Computed values

| Compound | Space group | Case | Functional | Remark | Result | observed |
|---|---|---|---|---|---|---|
| trigonal Br$_2$GeSb$_2$ | P$\bar{3}$m1, No. 164 | - | DFT-HSE06 | - | calculated lowest direct bandgap 0.98 eV | - |
| rhombohedral B$_2$Eu$_3$Ni$_7$ | R$\bar{3}$m, No. 166 | - | DFT-r2SCAN | - | density ρ 8.98 g/cm^3; signed distance to the hull of all other phases (positive above) -32 meV atom⁻¹; energy of cohesion 4.60 eV/atom; DOS at the Fermi level 0.51 per eV per atom | - |
| trigonal Ga$_2$Pt$_3$Si$_4$ | P$\bar{3}$m1, No. 164 | - | DFT-r2SCAN | - | ΔH$_f$ -0.5 eV/atom | - |
| orthorhombic LaGaO3 | Pnma | interstitial Na | r2SCAN, against HSE06's band edges | - | defect donor level below the conduction band edge 0.50 eV; deepest defect transition level, from the nearer of the VBM and CBM 0.50 eV | - |
| monoclinic Al$_4$C$_3$LaN | Cm, No. 8 | - | DFT-r2SCAN | - | magnetic moment per atom 0.0 μB per atom | - |
| In3AsSe3 | Cm | - | r2SCAN+rVV10 | - | volume per atom 29 Å^3/atom | - |
| monoclinic Eu$_3$Sb$_4$Zn$_2$ | C2/m, No. 12 | - | r2SCAN+rVV10 | - | ΔH$_f$ -0.9 eV/atom | - |
| InGa3Sb3As | P63mc | - | DFT-HSE06 | - | calculated lowest direct bandgap 0.26 eV; calculated E$_g$ (with SOC) 0.00 eV; density ρ 5.51 g/cm^3; signed distance to the hull of all other phases (positive above) 53 meV atom⁻¹ | - |
| rhombohedral ordered Mg$_{0.5}$Cd$_{0.5}$S(11$\bar{2}$0) slab | R32, No. 155 | - | DFT-r2SCAN | - | surface energy γ 0.4 J/m² | - |
| trigonal BaBeGeO$_4$ | P31c, No. 159 | ion: Cu, by: interstitial, directions: 1 | r2SCAN (on a learned potential's structures, which DFT didn't relax again where its forces were small, with any size correction from that potential's own relaxations) | - | interstitial Cu migration barrier along the lowest-energy path 1.53 eV | - |
| Sr3Gd(BO3)3 | R-3 | - | DFT-HSE06 | - | calculated bandgap energy 6.0 eV | - |
| hexagonal GaNi | P6/mmm, No. 191 | - | DFT-r2SCAN | - | calculated bandgap energy 0.0 eV | - |
| Mg2V2O7 | P-1 | - | DFT-HSE06 | - | calculated lowest direct bandgap 4.34 eV | - |
| Al3BC | P63mc | - | DFT-r2SCAN | - | volume per atom 12 Å^3/atom | - |
| orthorhombic Pd$_{15}$Se$_2$ | Pmma, No. 51 | - | DFT-r2SCAN | - | ΔH$_f$ -0.1 eV/atom | - |
| trigonal Mo$_2$O$_8$Sn | P$\bar{3}$m1, No. 164 | - | DFT-HSE06 | - | magnetic moment per atom 0.0 μB per atom | - |
| tetragonal In$_2$P$_4$SnZn | I$\bar{4}$2m, No. 121 | - | DFT-HSE06 | - | calculated lowest direct bandgap 1.46 eV; calculated E$_g$ (with SOC) 1.43 eV | - |
| NdRuSiH | P4/nmm | face: (0 0 1) | DFT-r2SCAN | - | average surface energy of the equilibrium crystal shape 1.49 J/m²; area fraction of the dominant facet family in the Wulff shape 28 %; flatness of the crystal's equilibrium form 1.5; Wulff shape elongation 1; ECS sphericity 0.93; formation energy of a 5 nm nanoparticle -0.644 eV/atom | - |
| trigonal B$_{42}$BaMg$_{30}$ | P31m, No. 157 | - | DFT-r2SCAN | - | volume per atom 12 Å^3/atom | - |
| orthorhombic GeMg$_{14}$Te$_{16}$ | Cmm2, No. 35 | - | r2SCAN+rVV10 | - | magnetic moment per atom 0.0 μB per atom | - |
| ScV2O4 | P3121 | - | DFT-r2SCAN | - | maximum local magnetic moment 1.71 μB; magnetization 0.00 T; absolute DOS spin polarization at E$_F$ 0.00 %; ferromagnetic stabilization energy relative to the lowest competing magnetic order -130 meV per magnetic atom | - |
| trigonal I$_2$Sc | P$\bar{3}$m1, No. 164 | - | r2SCAN+D4 | - | ΔH$_f$ -1.3 eV/atom | - |
| rhombohedral CdIn$_{22}$S$_{48}$Sc$_8$Tc | R3, No. 146 | - | DFT-r2SCAN | - | bulk modulus 84 GPa | - |
| monoclinic C$_2$N$_3$TiZr$_4$ | C2/m, No. 12 | - | DFT-r2SCAN | - | density ρ 6.64 g/cm^3; signed distance to the hull of all other phases (positive above) 51 meV atom⁻¹; energy of cohesion 7.27 eV/atom; DOS at the Fermi level 0.30 per eV per atom | - |
| orthorhombic Ge$_2$MgRh$_3$(001) slab | Pnma, No. 62 | - | DFT-r2SCAN | on (001), with the saddle 0.14 eV below the gas | energy barrier for dissociating gaseous H$_2$O on the surface (r²SCAN) 0.00 eV | - |
| CaFe4(AsO4)2(SO4)4 | P1 | - | r2SCAN+rVV10 | - | volume per atom 13 Å^3/atom | - |
| monoclinic AsGe(001) slab | C2/m, No. 12 | - | DFT-r2SCAN | - | E$_{vac}$ − E$_{VBM}$ 5.3 eV | - |
| trigonal Hg$_3$Mo$_8$Se$_{16}$ | P$\bar{3}$m1, No. 164 | - | r2SCAN+rVV10 | - | density ρ 7.25 g/cm^3; signed distance to the hull of all other phases (positive above) 23 meV atom⁻¹; energy of cohesion 4.11 eV/atom | - |
| CaTi2O5 | Cmcm | - | DFT-r2SCAN | - | density ρ 3.56 g/cm^3; energy of cohesion 6.54 eV/atom | - |
| zinc-blende AsGa(331) slab | - | - | DFT-r2SCAN | may be polar | surface energy γ 1.0 J/m² | AsGa (F-43m): surface energy 0.76 J/m² ((110) face, fracture surface energy) |
| cubic Al$_5$O$_{12}$Tl$_3$ | Ia$\bar{3}$d, No. 230 | - | DFT-r2SCAN | with spin-orbit coupling | signed distance to the hull of all other phases (positive above) 42 meV atom⁻¹ | - |
| monoclinic CsScSeTe | C2/c, No. 15 | - | r2SCAN+rVV10 | - | calculated bandgap energy 2.2 eV | - |